r²SCAN run on Ag2HgBr4 (I-4, No. 82) finished: elastic constant C33 = 14.41 GPa, elastic constant C44 = 4.37 GPa, Poisson's ratio (Hill average) = 0.394, longitudinal speed of sound in a polycrystal = 1.806 km/s, transverse speed of sound in a polycrystal = 0.754 km/s, elastic Debye temperature = 80.24 K
Hartree-Fock run on Y3MoO6 (R-3, No. 148) finished: elastic constant C33 = 219.9 GPa, elastic constant C44 = 73.39 GPa, largest spin moment on one atom = 2.228 μB, Poisson's ratio (Hill average) = 0.300
r²SCAN run on Sc4Bi2O (I4/mmm, No. 139) (remark: doubtful: it relaxed to a cell whose proportions differ from the given one's by over 8%) finished: elastic constant C33 = 77.12 GPa, elastic constant C44 = 31.49 GPa, Poisson's ratio (Hill average) = 0.287, longitudinal speed of sound in a polycrystal = 4.386 km/s, transverse speed of sound in a polycrystal = 2.397 km/s, elastic Debye temperature = 288.0 K
GGA-PBEsol run on HfCuGeSi (P4/nmm, No. 129) finished: elastic constant C33 = 204.0 GPa, elastic constant C44 = 107.3 GPa, Poisson's ratio (Hill average) = 0.244, longitudinal speed of sound in a polycrystal = 5.267 km/s, transverse speed of sound in a polycrystal = 3.066 km/s, elastic Debye temperature = 406.8 K
r²SCAN run on W5MoAl2 (P-4m2) finished: elastic constant C33 = 512.9 GPa, elastic constant C44 = 126.0 GPa, Poisson's ratio (Hill average) = 0.260, longitudinal speed of sound in a polycrystal = 5.649 km/s, transverse speed of sound in a polycrystal = 3.219 km/s, elastic Debye temperature = 428.8 K
GGA-PBEsol run on BaPt2Zn4 (P42/mnm) finished: elastic constant C33 = 148.0 GPa, elastic constant C44 = 41.39 GPa, Poisson's ratio (Hill average) = 0.355, longitudinal speed of sound in a polycrystal = 3.656 km/s, transverse speed of sound in a polycrystal = 1.732 km/s, elastic Debye temperature = 221.4 K
GGA-PBEsol run on HfPd4Al3 (R-3m, No. 166) finished: elastic constant C33 = 222.4 GPa, elastic constant C44 = 38.98 GPa, Poisson's ratio (Hill average) = 0.405, longitudinal speed of sound in a polycrystal = 4.775 km/s, transverse speed of sound in a polycrystal = 1.908 km/s, elastic Debye temperature = 260.2 K
r²SCAN run on Ni3AgAl2 (P4/mmm) finished: elastic constant C33 = 192.8 GPa, elastic constant C44 = 109.0 GPa, Poisson's ratio (Hill average) = 0.315, longitudinal speed of sound in a polycrystal = 5.796 km/s, transverse speed of sound in a polycrystal = 3.012 km/s, elastic Debye temperature = 433.6 K
GGA-PBEsol run on Mg2La3In (P4/mmm) finished: elastic constant C33 = 49.19 GPa, elastic constant C44 = 36.87 GPa, Poisson's ratio (Hill average) = 0.283
GGA-PBEsol run on NbCu2Zn3 (P4/mmm, No. 123) finished: elastic constant C33 = 163.2 GPa, elastic constant C44 = 111.7 GPa, Poisson's ratio (Hill average) = 0.330, longitudinal speed of sound in a polycrystal = 5.069 km/s, transverse speed of sound in a polycrystal = 2.553 km/s, elastic Debye temperature = 359.2 K
GGA-PBEsol run on Nb2RhCo2 (P4/mbm) finished: elastic constant C33 = 338.1 GPa, elastic constant C44 = 109.3 GPa, Poisson's ratio (Hill average) = 0.323, longitudinal speed of sound in a polycrystal = 6.161 km/s, transverse speed of sound in a polycrystal = 3.151 km/s, elastic Debye temperature = 439.8 K
GGA-PBEsol run on Rb3Cd2Cl7 (I4/mmm, No. 139) finished: elastic constant C33 = 44.18 GPa, elastic constant C44 = 6.89 GPa, Poisson's ratio (Hill average) = 0.321, longitudinal speed of sound in a polycrystal = 3.375 km/s, transverse speed of sound in a polycrystal = 1.733 km/s, elastic Debye temperature = 187.4 K
GGA-PBEsol run on BaNi3Zn2 (P6/mmm, No. 191) finished: elastic constant C33 = 195.3 GPa, elastic constant C44 = 52.30 GPa, Poisson's ratio (Hill average) = 0.287
GGA-PBEsol run on CaHf4Zn5 (P4/mmm, No. 123) finished: elastic constant C33 = 138.7 GPa, elastic constant C44 = 66.72 GPa, Poisson's ratio (Hill average) = 0.296, longitudinal speed of sound in a polycrystal = 4.038 km/s, transverse speed of sound in a polycrystal = 2.172 km/s, elastic Debye temperature = 274.2 K
GGA-PBEsol run on Sc4Pd2AuIn (R-3m) finished: elastic constant C33 = 163.8 GPa, elastic constant C44 = 29.20 GPa, Poisson's ratio (Hill average) = 0.360, longitudinal speed of sound in a polycrystal = 4.426 km/s, transverse speed of sound in a polycrystal = 2.071 km/s, elastic Debye temperature = 260.7 K
r²SCAN run on HfZrPtAu (P4mm, No. 99) finished: elastic constant C33 = 218.8 GPa, elastic constant C44 = 77.78 GPa, energy of mixing from HfZrAu2 and HfZrPt2 in the P4mm structure = 13.33 meV/atom, Poisson's ratio (Hill average) = 0.316, longitudinal speed of sound in a polycrystal = 4.045 km/s, transverse speed of sound in a polycrystal = 2.096 km/s
GGA-PBEsol run on HfIrSb (P-42m, No. 111) finished: elastic constant C33 = 236.5 GPa, elastic constant C44 = 62.30 GPa, Poisson's ratio (Hill average) = 0.317, longitudinal speed of sound in a polycrystal = 4.318 km/s, transverse speed of sound in a polycrystal = 2.237 km/s, elastic Debye temperature = 270.0 K
GGA-PBEsol run on YNb2Ru3 (P4/mmm) finished: elastic constant C33 = 195.8 GPa, elastic constant C44 = 56.76 GPa, Poisson's ratio (Hill average) = 0.338, longitudinal speed of sound in a polycrystal = 5.093 km/s, transverse speed of sound in a polycrystal = 2.520 km/s, elastic Debye temperature = 329.2 K
r²SCAN run on CsRb2Ag3Bi2 (R-3m) finished: elastic constant C33 = 30.39 GPa, elastic constant C44 = 11.30 GPa, Poisson's ratio (Hill average) = 0.285, longitudinal speed of sound in a polycrystal = 2.212 km/s, transverse speed of sound in a polycrystal = 1.213 km/s, elastic Debye temperature = 121.8 K
GGA-PBEsol run on Cs5HF4 (I4/m) finished: elastic constant C33 = 42.25 GPa, elastic constant C44 = 7.24 GPa, Poisson's ratio (Hill average) = 0.296, longitudinal speed of sound in a polycrystal = 2.755 km/s, transverse speed of sound in a polycrystal = 1.484 km/s, elastic Debye temperature = 164.3 K
GGA-PBEsol run on HfTiCu3 (P4/nmm, No. 129) finished: elastic constant C33 = 222.7 GPa, elastic constant C44 = 76.64 GPa, Poisson's ratio (Hill average) = 0.334
HSE run on ScNb2Rh9 (P4/mmm, No. 123) finished: elastic constant C33 = 393.4 GPa, elastic constant C44 = 179.8 GPa, Poisson's ratio (Hill average) = 0.252
r²SCAN run on BeCdSnSiP4 (I-4, No. 82) finished: elastic constant C33 = 130.6 GPa, elastic constant C44 = 58.56 GPa, energy of mixing from BeCdSn2P4 and BeCdSi2P4 in the I-4 structure = 30.89 meV/atom, Poisson's ratio (Hill average) = 0.258, longitudinal speed of sound in a polycrystal = 6.002 km/s, transverse speed of sound in a polycrystal = 3.426 km/s
GGA-PBEsol run on ScRhAs (P-62m, No. 189) finished: elastic constant C33 = 226.2 GPa, elastic constant C44 = 75.71 GPa, Poisson's ratio (Hill average) = 0.314, longitudinal speed of sound in a polycrystal = 5.741 km/s, transverse speed of sound in a polycrystal = 2.988 km/s, elastic Debye temperature = 395.3 K